Q: What does PBEsol on r2SCAN geometries give for an O vacancy (2.0 Å into the amorphous Al2O3 from the electrode's outer plane; nearest its centre are Al at 2.0 Å, O at 2.1 Å and Ta at 2.2 Å) in a stack of TaN(001)/a-Al₂O₃/TaN(001) (+4.8 O/nm²) (remark: atoms' shifts narrowly missed their lab check; one small model of the interface; the stack has a lower, rebuilt form; includes a wider rearrangement of the stack)?
A: The defect-induced O 1s core-level binding energy shift (initial-state approximation, single atom at 3.1 Å from the defect centre, higher-valued of 2 groups there) is 0.39 eV, the change in initial-state Al 2p binding energy caused by the defect at one atom 3.2 Å from its centre is -0.50 eV, the change in initial-state O 1s binding energy caused by the defect at one atom 3.2 Å from its centre is -0.34 eV, the change in initial-state O 1s binding energy caused by the defect at one atom 3.3 Å from its centre is -0.03 eV and the defect-induced initial-state Al 2p binding-energy shift averaged over 2 atoms 3.5 Å from the defect center is 0.05 eV.

Task: estimate the rev-vdW-DF2 result for the reaction Hf(N(CH3)2)3(NH)* → Hf(N(CH3)2)2(NH)* + N(CH3)2* on Hf/N-terminated HfN(100) (remark: this method missed its lab check).
Answer: E_a from the adsorbed reactant 1.00 eV

Task: estimate the rev-vdW-DF2 result for a 6-atom Zn cluster on hydroxylated monoclinic HfO2(-111), with 2.3 terminal OH and 2.3 bridging OH per nm² (lowest form found, unreacted with the surface) (remark: the same calculation in r2SCAN+rVV10 missed its lab check; a cluster changed between flat and heaped in this method; the flat form may be barely stable, or a saddle; the flat form isn't level).
Answer: average adatom–adatom binding energy per atom of the cluster, isolated-adatom reference (positive = attractive) 0.10 eV, energy required to detach a single atom from the cluster onto the bare surface as an isolated adatom 0.13 eV, formation energy per atom with respect to bulk metal 0.72 eV, E_b = (E_slab + n E_atom − E_cluster/slab)/n 0.38 eV, fragmentation energy, N → 4 + 2 atoms, both fragments adsorbed 0.29 eV and fragmentation energy, N → 3 + 3 atoms, both fragments adsorbed 0.57 eV

Task: estimate the PBEsol result for an ordered alloy with Cr substituting for 1 of 8 Ti atoms in TiN (Fm3̄m, no. 225) (neutral Ti7CrN8 cell of symmetry Fm-3m).
Answer: average lattice parameter a referred to the host unit cell 4.183 angstrom

Q: What does PBEsol on rescaled r2SCAN geometries give for (111) cleavage through a layer of substitutional Mn on Rh sites in Rh (Fm3̄m, no. 225) (Mn coverage 4.0 atoms nm⁻² or 1 per 4 primitive 1×1 cells, no net cell charge, cleavage through a 2.19 Å interlayer gap) (remark: the same calculation in r2SCAN missed its lab check)?
A: The segregation energy per Mn atom from the bulk to the relaxed fracture surface (negative for an embrittler) is 0.00 eV and the relative change in relaxed cleavage energy compared with the pristine crystal is 0.0 %.

Q: What does rev-vdW-DF2 give for the reaction Co(Me-amd)2* + O* → Co(Me-amd)* + CH3NC(CH3)(O)NCH3* on Co(0001) (Me-amd: N,N'-dimethylacetamidinate) (remark: this method missed its lab check; the saddle has no imaginary mode on a rigid slab; the barrier may be too low, as DFT didn't follow the whole path; DFT didn't follow the whole path)?
A: The E_act vs. separately adsorbed reactants is 2.21 eV.

Q: What does r²SCAN give for an O atom (bonded to 2 In and 2 Ga; 2.64 Å from the defect) at an O vacancy (charge +2; the missing O was bonded to 3 In and 1 Ga; nearest metals In at 2.3 Å, In at 2.3 Å, Ga at 2.5 Å, In at 2.9 Å and Ga at 3.6 Å) in amorphous In-Ga-O with In:Ga = 1:2 (remark: such values missed their lab check; a learned potential made the glass; includes a lasting rearrangement of the glass)?
A: The ¹⁷O quadrupole coupling C_Q (eQV_zz/h) is 0.82 MHz and the quadrupole asymmetry parameter η is 0.70.

Q: What does HSE06 on r2SCAN geometries give for an In atom (bonded to 5 O; to 6 O without the defect; 3.40 Å from the defect) at interstitial H (charge -1; as H on metal; nearest metals In at 1.8 Å, In at 2.6 Å, In at 2.9 Å, In at 3.0 Å and In at 3.1 Å) in In-Ga-Zn oxide (amorphous, 10:1:1 metal atomic ratio) (remark: such values missed their lab check, which had only other elements; a learned potential made the glass; the structure isn't a minimum in HSE06; usually not the lowest form at this charge)?
A: The ¹¹⁵In quadrupole coupling C_Q (eQV_zz/h) is -211 MHz.

Task: estimate the DLPNO-CCSD(T)/CBS//B3LYP-D4 plus ωB97M-V/SMD solvation result for H-rich nitride or polysilazane cluster SiH(NH₂)₂-H: Si-H bond cleavage by aqueous HF₂⁻ (3 additional explicit water molecules, 1 M etchant, associative mechanism) (remark: this method missed its lab check).
Answer: relative Gibbs energy of IM3 at 25 °C (bond broken, new group bound to the center, separated reactants = 0) 23.8 kJ/mol, ΔG_TS4 relative to the sum of the isolated reactants (H transfer, T = 25 °C) 27.9 kJ/mol and relative Gibbs energy of the post-reaction complex (25 °C, separated reactants as zero) -108.4 kJ/mol

Task: estimate the r2SCAN+rVV10 result for an MFM capacitor at V = 0 (film: Pca21 Hf₀.₅Zr₀.₅O₂ (001), both electrodes: TiN (111) with Ti termination) (8 cation planes thick, ordered alloy, rock-salt TiN strained to fit the film, single domain, polarization counted from cubic fluorite, with Ga in place of all the outermost cations and 1/2 O removed for each outermost cation at its top interface, at the top electrode) (remark: this method missed its lab check; an interface reacted; includes any change in the interface's bonding).
Answer: n-type Schottky barrier for P away from the electrode relative to P toward it 0.55 eV and effective screening length λ_eff 0.053 angstrom

Task: estimate the HSE06 on r2SCAN geometries result for a Ga atom (bonded to 4 O; 3.96 Å from the defect) at an O vacancy (charge 0; the missing O was bonded to 1 In and 2 Ga; nearest metals In at 1.5 Å, Ga at 1.8 Å, Ga at 2.5 Å, Ga at 3.0 Å and Ga at 3.6 Å) in amorphous In-Ga-O with In:Ga = 1:1 (remark: such values missed their lab check; a learned potential made the glass).
Answer: C_Q(⁷¹Ga) -9.9 MHz

Task: estimate the rev-vdW-DF2 result for Mo(N(CH₃)₂)4* on Mo(321) with a preadsorbed H coverage of 10.8 nm⁻² (cell cross-section 1.67 nm^2) (remark: this method missed its lab check on clean surfaces).
Answer: adsorption energy E_ads (negative = bound) -2.92 eV